Simulation summary

1. CaY2AlO (P4/mmm): DFT (r2SCAN) bulk modulus 78 GPa
2. Ca2RuPt3Si4 (P-4m2): DFT (r2SCAN) mean Bader basin volume (Ca) 12.7 Å³, mean Bader basin volume (Ru) 19.8 Å³, mean Bader basin volume (Pt) 25.3 Å³, mean Bader basin volume (Si) 12.5 Å³
3. SnSb6Te10 (R-3m): r²SCAN+rVV10 bulk modulus 33 GPa
4. TaSe5 (Cmcm): r²SCAN+rVV10 theoretical band gap with spin-orbit coupling 0.00 eV
5. Co2Ir (C2/m): DFT (r2SCAN) resistivity times mean free path along worst axis 15.4 ×10⁻¹⁶ Ω m², spin polarisation of current 28 %
6. MnGe2F6 (C2/c): r²SCAN+U mean Bader basin volume (Mn) 10.4 Å³, mean Bader basin volume (Ge) 18.2 Å³, mean Bader basin volume (F) 14.5 Å³
7. Sc3TiN4 (Cmmm): DFT (r2SCAN) elastic constant (C44) 188 GPa, elastic constant (C55) 177 GPa, elastic constant (C66) 189 GPa
8. Ba2In2SnBi4 (C2/m): r²SCAN+rVV10 mean Bader charge (Ba) 1.26 e, mean Bader charge (In) 0.12 e, mean Bader charge (Sn) 0.09 e, mean Bader charge (Bi) -0.71 e
9. TlAgSnF6 (P312): r²SCAN shifted to the HSE06 gap refractive index at long wavelengths 1.54, electronic permittivity 2.37, refractive index at 589 nm 1.56, birefringence at long wavelengths 0.008, birefringence at 589 nm 0.008, Abbe number 45
10. Mg2ZnAl3 (R-3m): DFT (r2SCAN) interband ε2 (3 eV) 8.2, interband ε2 (5 eV) 1.8
11. Na3Mn2TaSe6 (C2/m): r²SCAN shifted to the HSE06 gap refractive index at 589 nm (along a) 2.65, refractive index at 589 nm (along b) 2.76, refractive index at 589 nm (perpendicular to the ab plane) 2.96
12. Sr2Au3Zn (Fmmm): DFT (r2SCAN) unscreened plasma energy of free electrons 5.09 eV, least unscreened plasma energy over polarisations 4.14 eV, lowest plasmon 8.00 eV, plasmonic quality −ε1/ε2 at 633 nm 0.47, sunlight absorbed by an opaque piece 38 %, daylight through a 10 nm film 39 %
13. Mn2Pd5In (Pbam): DFT (r2SCAN) magnetisation 0.88 T, spin polarisation at Fermi level 53 %
14. C13H9N3O6S2 (P-1): r²SCAN + SOC valence spin splitting 0.00 meV, valence spin splitting coefficient α 0.00 eV Å, conduction spin splitting 0.00 meV, conduction spin splitting coefficient α 0.00 eV Å
15. MnBO3 (R-3): r²SCAN+U bulk over shear modulus 1.98, longitudinal sound speed 8.11 km/s, transverse sound speed 4.46 km/s, mean sound speed 4.97 km/s, Debye temperature 707 K, minimum lattice thermal conductivity 2.2 W/(m K)
16. Sc5Si2Te2 (Cmce): DFT (r2SCAN) shear modulus 47.9 GPa, Young's modulus 119 GPa, Poisson ratio 0.24, density 4.61 g/cm³, hydrostatic bulk modulus 75.8 GPa, universal anisotropy index 0.18
17. Mg3Si9B36C (R3m): DFT (r2SCAN) gap slope with pressure 2.9 meV/GPa, theoretical gap slope with log volume -0.50 eV, theoretical least direct gap slope with log volume -0.50 eV, hydrostatic bulk modulus 168 GPa
18. CsLaHgCl6 (P-31c): r²SCAN+rVV10 mean Bader basin volume (Cs) 39.9 Å³, mean Bader basin volume (La) 21.0 Å³, mean Bader basin volume (Hg) 19.9 Å³, mean Bader basin volume (Cl) 35.4 Å³
19. Ca2AgBi (P4/mmm): hybrid DFT (HSE06) theoretical band gap 0.00 eV
20. La4MgTe7 (Cm): r²SCAN+rVV10 electrons per atom (filled shells, La 5d) 1.8, electrons per atom (filled shells, La 4f) 0.2, band centre from the valence band top (filled shells, La 4f) -1.35 eV, electrons per atom (filled shells, Te 5s) 1.7, band centre from the valence band top (filled shells, Te 5s) -10.38 eV, electrons per atom (filled shells, Te 5p) 4.6
21. C15H10ClN3O5 (P-1): hybrid DFT (HSE06) theoretical least direct gap 2.10 eV, theoretical band gap with spin-orbit coupling 2.09 eV
22. Zn3SbBr3 (Pm): r²SCAN + SOC r2SCAN gap with the coupling 1.09 eV
23. KAgReCl6 (P-31c): r²SCAN+rVV10 field gradient Vzz (K) -0.24 ×10²¹ V/m², field gradient's asymmetry (K) 0.03, quadrupole coupling size (K) 0.351 MHz, highest NQR line (K) 0.175 MHz, field gradient Vzz (Ag) 2.80 ×10²¹ V/m², field gradient's asymmetry (Ag) 0.01
24. FeTi3Sn2(PO4)6 (P1): hybrid DFT (HSE06) sizes of the largest moments within atomic spheres (Fe) 3.44 μB